Computed values

| Compound | System | Method | Remark | EB(Cu 2p3/2) − EB(substrate Cu 2p3/2) [eV] | Initial-state contribution to the Cu 2p3/2 core-level shift relative to the substrate peak [eV] | Final-state (screening) contribution to the Cu 2p3/2 binding energy shift from the substrate line [eV] |
|---|---|---|---|---|---|---|
| clean (111)-oriented Cu2O surface | surface Cu atom (bonded to H and O; 0.8 Å below the adsorbate-free surface's top heavy atom) beside reacted trisilylamine (split into H8NSi3 (on Cu and O) and H (on Cu)), surface coverage 0.81 nm⁻² | r2SCAN ΔSCF on r2SCAN+rVV10 geometries | its lab check passed, but had no case like this; another termination may be more stable; the surface is metastable, as it has a lower form; other products may be lower; less sure for a transition metal in a compound | 0.12 | -0.65 | 0.77 |